Calculated properties

Within CCSD(T) embedded in RPA+, As diffusing interstitially in monoclinic zirconia (1- charge state) (remark: this method missed its lab check) is found to have a migration barrier (within the (1 0 0) plane) of 1.95 eV.
A (001) slab of SrAg2GeF8 (P2/m, no. 10) (terminated by a half-occupied layer of Ag over F) was studied in r²SCAN, where its outer atoms move out from slab middle (Ag) equals -0.47 Å.
A neutral Ga-site vacancy (VGa) in Ga7BN8 (Cm, no. 8) (4b site (0.34, 0.24, 0.17), under Ga-rich conditions) was studied in r²SCAN, where its defect formation energy equals 5.8 eV.
Within HSE, the Mg–Si complex (MgAl–SiAl) in rhombohedral lanthanum aluminate is found to have a net spin moment (charge +2) of 2 μB, a net spin moment (charge +1) of 1 μB and a net spin moment (charge 0) of 0 μB.
Within r²SCAN, a (111) slab of LuNi2O4 (Fd-3m, no. 227) (terminated by a half-occupied layer of O over O) is found to have a work function of 7.0 eV.
Within r2SCAN with HSE06 band edges, O vacancy in BaSiO3 (P212121) (site 4a at 0.24 0.08 0.9) (remark: further charges may be stable) is found to have a transition level above valence band (+2/0) of 3.60 eV, a transition level below conduction band (+2/0) of 2.78 eV, a transition level above valence band (0/-1) of 6.09 eV and a transition level below conduction band (0/-1) of 0.29 eV.
The P–Ti complex (PS–TiMo) in 2H-molybdenum disulfide (P63/mmc, no. 194) was studied in HSE (remark: P_S–Ti_Mo(-3) may not be converged), where its binding energy (positive if they attract) (Fermi level at the conduction band's bottom) equals -1.33 eV.
Within r2SCAN+rVV10, a (010) slab of CsAgUTe3 (Cmcm, no. 63) (terminated by a half-occupied layer of Cs over 2 Te, from the bulk band edges) is found to have an ionization energy of 2.8 eV.
CmSI (R-3m, no. 166) was studied in HSE, where its calculated layer band gap equals 3.67 eV.
A neutral Si-site vacancy (VSi) in LaRh3Si2 (Imma, no. 74) (Si-rich) was studied in r²SCAN, where its unrelaxed formation energy equals 3.61 eV and its change of net moment equals 0.0 μB.
Within r2SCAN+rVV10 with HSE06 band edges, an O-site vacancy (VO) in Hg(NO3)(OH) (mercury(II) hydroxide nitrate) (P21/c, no. 14) (4e (0.44, 0.2, 0.5), μi from equilibrium with the host's decomposition phases) (remark: further charges may be stable) is found to have a formation energy with Fermi level in mid gap of 1.22 eV.
A random alloy of Zr5ZnSn1.5Sb1.5 (P63/mcm) was studied in r²SCAN, where its mixing energy equals -10.2 meV/atom, its interaction parameter equals -0.122 eV per shared site, its density equals 7.70 g/cm³ and its volume above Vegard's law equals -0.1 %.
Co2PdTe6 (P-31m, no. 162) was studied in r2SCAN+rVV10, where its exfoliation energy equals 38.7 meV/Å², its exfoliation energy equals 167 meV/atom, its layer states at Fermi level equals 0.44 per eV per atom, its layer work function equals 5.12 eV and its layer thickness between outermost nuclei equals 2.94 Å.
H at an interstitial site (H(i)) in AgZnPS4 (Pna21, no. 33) was studied in HSE (remark: further charges may be stable), where its transition level above valence band (+1/-1) equals 1.94 eV and its transition level below conduction band (+1/-1) equals 1.45 eV.
The (101) surface of NbP2S8 (P-4n2) (ending in half a plane of S over S, from the bulk band edges) was studied in r²SCAN, where its ionization energy equals 6.0 eV.
Within r²SCAN, Ni2Fe3Sn(PO4)6 (R3, no. 146) is found to have a net moment of 0.5 μB/atom.
Zn incorporated on the C sublattice (ZnC) in 4H-silicon carbide (growth environment in which the defect forms most readily, lattice site 2b (1/3, 2/3, 0.44)) was studied in r2SCAN with HSE06 band edges (remark: further charges may be stable), where its formation energy with Fermi level at valence band top (charge +4) equals 3.15 eV, its formation energy with Fermi level at valence band top (charge +3) equals 3.41 eV, its formation energy with Fermi level at valence band top (charge +2) equals 4.04 eV, its formation energy with Fermi level at valence band top (charge +1) equals 5.05 eV, its formation energy with Fermi level at valence band top (charge 0) equals 6.78 eV and its formation energy with Fermi level at valence band top (charge -1) equals 9.16 eV.
Within r²SCAN, the (10-10) surface of HfRhGa (P-62m) (ending in HfRhGa over Ga and, on the other side, ending in Ga over Rh) is found to have a mean surface energy of 2.03 J/m² and a mean tensile surface stress averaged over directions of 2.4 N/m.
Within r²SCAN, the Hf–N complex (HfGa–NO) in β-gallium oxide (C2/m, no. 12) is found to have a lowest energy found relative to the nearest pair (charge 0, 3.64 Å apart) of -0.01 eV.
The Mg–Sr complex (MgHf–SrHf) in baddeleyite-type hafnium oxide was studied in PBE0 (remark: Mg_Hf–Sr_Hf(-4) may not be converged), where its metastable transition level above valence band (-3/-4) equals 2.68 eV.
Within DD-RSH-CAM, Cu at an interstitial site (Cu(i)) in AgNO3 (silver nitrate) (R3c, no. 161) is found to have a transition level above valence band (+2/+1) of 2.18 eV, a transition level below conduction band (+2/+1) of 3.74 eV, a transition level above valence band (+1/0) of 4.50 eV and a transition level below conduction band (+1/0) of 1.41 eV.
A Cu-site vacancy (VCu) in ordered CuInSe1.5S0.5 (C2, no. 5) was studied in DD-RSH-CAM, where its transition level above valence band (0/-1) equals 0.04 eV and its transition level below conduction band (0/-1) equals 1.20 eV.
A (11-20) slab of ordered CuGa0.5Al0.5O2 (P-3m1, no. 164) (terminated by Cu2GaAlO4 over Cu2GaAlO4) was studied in r²SCAN, where its empty surface states below conduction bottom equals 0.26 eV and its tensile surface stress averaged over directions equals 1.0 N/m.
Within HSE, Co migration by the interstitial mechanism in ZnTe (zinc-blende, charge +1, unpaired electrons: 2) (remark: The search reached its limit of time before it had tried every likely hop, so a lower path is likelier than usual; this method missed its lab check) is found to have a migration barrier (in all three dimensions) of 0.36 eV.
A randomly mixed alloy of P0.367Ga0.633N (P63mc, no. 186) was studied in r²SCAN (remark: The cell didn't keep the structure that is given, since its atoms moved up to 2.7 Å from their sites, so its values are those of a distorted form; Its mixing energy is beyond any such alloy's, so the calculation probably failed), where its mean lengths of the given structures bonds (Ga–N) equals 1.98 Å and its mean lengths of the given structures bonds (P–N) equals 1.66 Å.
Within r2SCAN+U, a (010) slab of MnGa2TeO8 (Cmmm, no. 65) (terminated by 2 O over MnGa2TeO4) is found to have an empty surface states below conduction bottom of 0.24 eV and a tensile surface stress averaged over directions of 1.7 N/m.
Li at an interstitial site (Li(i)) in α-tin monoxide was studied in r2SCAN+rVV10 with HSE06 band edges, where its transition level above valence band (+1/0) equals 0.26 eV and its transition level below conduction band (+1/0) equals 0.01 eV.
Ba2PdCu (R3m, no. 160) was studied in r2SCAN+rVV10, where its energy of formation equals -0.3 eV/atom.
A (103) slab of CeCo2Ge2 (I4/mmm, no. 139) (terminated by Co over Ge) was studied in r²SCAN, where its surface energy equals 1.3 J/m2.
Ga27As26N (P1, no. 1) was studied in r²SCAN, where its energy above hull equals 28 meV/atom, its cohesive energy equals 3.32 eV/atom and its density equals 5.33 g/cm³.
A vacancy of O next to interstitial H in rutile SnO2 (P42/mnm) was studied in PBE0, where its binding energy (positive if they attract) (v_O(+2) + H_i(+1) → v_O–H_i(+3)) equals -0.60 eV.
Within r2SCAN with HSE06 band edges, F incorporated on the O sublattice (FO) in LaSbO4 (lanthanum orthoantimonate) (P21/c, no. 14) (reduced coordinates (0.09, 0.12, 0.33), position 4e) is found to have an emission width at 300 K (hole capture at charge -1) of 0.73 eV.